Computed values

We ran transition-state theory on optB88-vdW//r2SCAN+rVV10 on trihydrido(trimethylamine)aluminium adsorbed on a full inhibitor layer of (dimethylamino)trimethylsilane (bound by SiMe3(NMe2) + H* → SiC3H9* + C2H7N; 2.8 per nm²) on amorphous SiO2 with 4.1 OH per nm² (1.45 nm² cell, gas at 10 Pa) (remark: not checked against measurements; one patch of a glass that a learned potential made; the slab has a lower form; with estimated vibrations) and found that its log10(equilibrium coverage) of the molecularly adsorbed species at 250 °C, as a fraction of sites and with reactions neglected is -7.3.
When the reaction Hf(NMe2)4 → C8H23HfN4* + H* (by C-H scission; Hf(NMe2)4 = tetrakis(dimethylamido)hafnium) at a full inhibitor layer of phenol (bound by phenol → C6H5O* + ½ H2; 2.5 per nm²), less one molecule per cell, on clean Ru(0001) (1.57 nm² surface unit cell) is calculated with r2SCAN+rVV10 (remark: an unconfirmed saddle), the C–H distance between the reacting atoms in the transition state is 1.63 Å, the H–Ru distance between the reacting atoms in the transition state is 1.73 Å and the C–Ru distance between the reacting atoms in the transition state is 2.47 Å.
We ran r2SCAN+rVV10 on the reaction Hf(NEtMe)4 → C12H31HfN4* + H* (by C-H scission; Hf(NEtMe)4 = tetrakis(ethylmethylamido)hafnium) at a full inhibitor layer of aniline (bound by aniline → C6H6N* + ½ H2; 2.7 per nm²) on bare W(110) (1.48 nm² cell) and found that its partial charge of the reacting W atom at the transition state from Bader analysis is 0.14 e, its partial charge of the reacting C atom at the transition state from Bader analysis is 0.49 e and its partial charge of the reacting H atom at the transition state from Bader analysis is -0.32 e.
When MoO2Cl2 adsorbed on a full inhibitor layer of butanethiol (bound by BuSH + OH* → C4H9S* + H2O; 3.8 per nm²) on OH-covered m-HfO<sub>2</sub>(-111) (terminal hydroxyls: 2.3 nm⁻², bridging hydroxyls: 2.3 nm⁻²) (1.31 nm² surface unit cell) is calculated with r2SCAN+rVV10 (remark: not checked against measurements), the molecular ΔE<sub>ads</sub> (negative for binding) is -1.24 eV.
When bis(acetylacetonato)dioxomolybdenum adsorbed on TiN(111), with a full layer of O in the places of the next N, and H on one O in three (1.62 nm² cell) is calculated with transition-state theory on optB88-vdW//r2SCAN+rVV10 (remark: not checked against measurements; includes a rearrangement of the surface), the Arrhenius desorption activation energy of the intact molecule at 250 °C is 1.74 eV, the 150 °C rate constant for desorption as the intact molecule, as log10(k/s⁻¹) is -0.1, the 250 °C rate constant for desorption as the intact molecule, as log10(k/s⁻¹) is 3.8, the 350 °C rate constant for desorption as the intact molecule, as log10(k/s⁻¹) is 6.5 and the 450 °C rate constant for desorption as the intact molecule, as log10(k/s⁻¹) is 8.4.
When the reaction C11H19O2* + H2O → Hthd + OH* at a full inhibitor layer of 2,2,6,6-tetramethyl-3,5-heptanedione (enol) (bound by Hthd + NH2* → C11H19O2* + NH3; 1.7 per nm²) on amorphous Si<sub>3</sub>N<sub>4</sub> with 4.3×10¹⁴ cm⁻² NH<sub>2</sub> and 4.3×10¹⁴ cm⁻² NH (1.16 nm² surface unit cell) is calculated with optB88-vdW//r2SCAN+rVV10 (remark: r2SCAN+rVV10 missed its lab check on layers' densities and losses; crowded by its periodic images; its edge-sharing tetrahedra may be unusually reactive; one patch of a glass that a learned potential made; the slab has a lower form), the E<sub>a</sub> from the adsorbed state is 0.94 eV.
When (1-ethyl-1,4-cyclohexadiene)(ethylbenzene)ruthenium adsorbed on a full inhibitor layer of pyridine (bound by pyridine → C5H4N* + ½ H2; 4.7 per nm²) on clean Cu(111) (1.48 nm² surface unit cell) is calculated with r2SCAN+rVV10, the smallest separation between an H atom of the molecule and an C atom of an inhibitor is 2.61 Å, the z-position of the precursor Ru relative to the top heavy atom of the undisturbed layer is 3.9 Å and the net charge of the adsorbed molecule by Bader charge analysis is 0.00 e.
When the reaction O-H* + InMe3 → O-InMe2* + CH4 (InMe3 = trimethylindium) at a full inhibitor layer of (dimethylamino)trimethylsilane (bound by SiMe3(NMe2) + H* → SiC3H9* + C2H7N; 2.7 per nm²), less one molecule per cell, on a-Al<sub>2</sub>O<sub>3</sub> (7.2 OH/nm²) (1.11 nm² surface unit cell) is calculated with rev-vdW-DF2//r2SCAN+rVV10 (remark: not checked against measurements; one patch of a glass that a learned potential made; the slab has a lower form), the energy of the transition state with respect to the separated reactants is -0.29 eV, the E<sub>a</sub> from the adsorbed state is 0.79 eV, the inhibitor-induced shift in transition-state energy (inhibited minus uninhibited surface, each at its best site) is 0.40 eV, the energy of the adsorbed products relative to the separated reactants is -2.14 eV and the net reaction energy with reactants and products at infinite separation is -1.85 eV.